According to HSE06, the (100) surface of RbPO3 in P21/c (11.9 Å film) has an average nearest-neighbour interatomic distance of 1.789 Å, a slab thickness between the outermost nuclei of 10.21 Å and a closest atom–atom distance of 1.474 Å.
At the PBEsol level, SrScP in P4/nmm shows an elastic stiffness constant C33 of 30.51 GPa, an elastic stiffness constant C44 of 15.90 GPa, a VRH Poisson's ratio of 0.183, a longitudinal wave speed cL in a polycrystal of 4.154 km/s, a shear sound speed (polycrystalline) of 2.588 km/s and a Debye temperature derived from elastic moduli of 282.6 K.
According to HSE06, the (11-20) surface of Sc4SnC2Se in P-6m2 (3.4 Å film) (remark: doubtful: it includes the strain energy of another functional's geometry) has an E_surf of 1.17 J/m^2.
According to r²SCAN+D3(BJ), Bi2In2Te3S3 in Pm has a ΔEf of -0.44 eV atom⁻¹.
At the TM level, Ta2Sn in I4/mmm (remark: doubtful: it includes the strain energy of another functional's geometry) shows a ΔEf of -0.14 eV atom⁻¹.
Measurements on bulk Rb2Te (phase not stated) find a band gap of 3.3 eV. According to HSE06, anti-PbCl2-type Rb2Te (010) (d_slab = 11.0 Å) has a computed band gap of 2.20 eV.
At the HSE06 level, a (10-10)-oriented film of PbSnS2 (thickness ≈ 8 Å, indexed as {211} in the underlying cubic cell, Zn substituted for the outermost Pb) shows an electron affinity (EA) of 4.03 eV.
At the SevenNet-l3i5 (machine-learned potential) level, K2HfHF5 in Amm2 shows a Voigt–Reuss–Hill shear modulus of 22.69 GPa, a Young's modulus (Voigt–Reuss–Hill average) of 58.61 GPa, a maximum zone-centre phonon frequency ω_max of the modelled cell of 1364 cm-1, a VRH Poisson's ratio of 0.291, a longitudinal wave speed cL in a polycrystal of 4.115 km/s and a shear sound speed (polycrystalline) of 2.233 km/s.